Computed values

ordered WTiGe1.5Si2.5 in P4mm / SevenNet-l3i5 (machine-learned potential) / lowest optical phonon at the zone centre (negative if imaginary) 64.63 cm⁻¹
ordered AuSn0.5Ge0.5As in P1 / MACE-MPA-0 (machine-learned potential) / lowest optical phonon at the zone centre (negative if imaginary) 54.58 cm⁻¹
strontium carbonate in Ama2 / SevenNet-l3i5 (machine-learned potential) / lowest optical phonon at the zone centre (negative if imaginary) 53.96 cm⁻¹
AuGa5Te8 in P-42m / r2SCAN meta-GGA / lowest optical phonon at the zone centre (negative if imaginary) 29.02 cm⁻¹ / mean lattice thermal conductivity at 300 K 1.472 W/(m K) / lattice thermal conductivity across the c axis at 300 K 1.795 W/(m K)
Nb1 V6 in R-3, in the Ta6Nb lattice / GGA-PBEsol / lowest optical phonon at the zone centre (negative if imaginary) 27.78 cm⁻¹
Al2 C4 Mo1 Ti5 in P-3m1 / MACE-MPA-0 (machine-learned potential) / lowest optical phonon at the zone centre (negative if imaginary) 58.88 cm⁻¹
ordered BeHg0.5Zn0.5S2 in P3m1 / PET-OMat-S+D3(BJ) (machine-learned potential) / lowest optical phonon at the zone centre (negative if imaginary) 31.23 cm⁻¹
Al1 Mg2 Zr2 in I4/mmm / PET-OMat-S (machine-learned potential) / lowest optical phonon at the zone centre (negative if imaginary) 102.4 cm⁻¹
Al1 Au3 in P4/mmm / HSE06 hybrid DFT / lowest optical phonon at the zone centre (negative if imaginary) 35.35 cm⁻¹
scandium(III) telluride in R-3c / PET-MAD-S 1.6 (machine-learned potential) / lowest optical phonon at the zone centre (negative if imaginary) 57.13 cm⁻¹ / mean lattice thermal conductivity at 300 K 3.692 W/(m K) / lattice thermal conductivity across the c axis at 300 K 3.104 W/(m K) / lattice thermal conductivity along the c axis at 300 K 4.869 W/(m K) / mean lattice thermal conductivity at 300 K with a single isotope of each element 3.754 W/(m K)
Zr4TiIn in P4/mmm / r2SCAN meta-GGA / lowest optical phonon at the zone centre (negative if imaginary) 62.82 cm⁻¹
Al1 Ge2 Sb1 in I-42d, in the GaGe2Sb lattice / GGA-PBEsol / lowest optical phonon at the zone centre (negative if imaginary) 54.08 cm⁻¹
Pb1 Ti3 in P63/mmc / HSE06 hybrid DFT / lowest optical phonon at the zone centre (negative if imaginary) 72.52 cm⁻¹
Ni1 Pt1 Si4 in R-3m / HSE06 hybrid DFT / lowest optical phonon at the zone centre (negative if imaginary) 74.29 cm⁻¹
Ag1 Be1 Na1 Se4 Si1 in I-4 / r2SCAN meta-GGA / lowest optical phonon at the zone centre (negative if imaginary) 41.77 cm⁻¹ / mean electronic relative permittivity 5.894 / long-wavelength refractive index (mean over directions) 2.428 / birefringence (extraordinary less ordinary index) -0.126
Y3Al2InN6 in C2/m, on the lattice of Y3Sc2InN6 / r2SCAN meta-GGA / lowest optical phonon at the zone centre (negative if imaginary) -312.4 cm⁻¹ / mean electronic relative permittivity 7.759 / long-wavelength refractive index (mean over directions) 2.786
Hf1 N6 V1 W4 in P3m1 / PET-OMat-S (machine-learned potential) (remark: not the ground state) / lowest optical phonon at the zone centre (negative if imaginary) 42.74 cm⁻¹
Al2 Ga1 N4 Y1 in P-42m / GGA-PBEsol / lowest optical phonon at the zone centre (negative if imaginary) 169.4 cm⁻¹ / mean electronic relative permittivity 6.041 / mean lattice thermal conductivity at 300 K 35.60 W/(m K) / lattice thermal conductivity across the c axis at 300 K 37.93 W/(m K) / lattice thermal conductivity along the c axis at 300 K 30.96 W/(m K) / mean lattice thermal conductivity at 300 K with a single isotope of each element 35.97 W/(m K)
Ba2 La1 O6 Pd1 in Fm-3m / GGA-PBEsol / lowest optical phonon at the zone centre (negative if imaginary) -82.25 cm⁻¹
ordered Hf0.5Zr0.5STe in P-3m1 / rVV10 / lowest optical phonon at the zone centre (negative if imaginary) 25.57 cm⁻¹
Pb3 S4 Zn1 in Amm2 / r2SCAN meta-GGA / lowest optical phonon at the zone centre (negative if imaginary) -95.19 cm⁻¹
Ba3 O7 Ti2 in I4/mmm / GGA-PBEsol / lowest optical phonon at the zone centre (negative if imaginary) -100.5 cm⁻¹ / mean electronic relative permittivity 5.714 / long-wavelength refractive index (mean over directions) 2.390
Fe1 Ge1 Ru1 Ti1 in F-43m, uniaxially strained by +3% along [001] / r2SCAN meta-GGA / lowest optical phonon at the zone centre (negative if imaginary) 208.6 cm⁻¹
D03 Fe3Ge, (110)-plane biaxial strain: +3% / HISS (remark: doubtful: the cells may be in different spin or electronic states, so their differences needn't come from the stated change) / lowest optical phonon at the zone centre (negative if imaginary) 154.7 cm⁻¹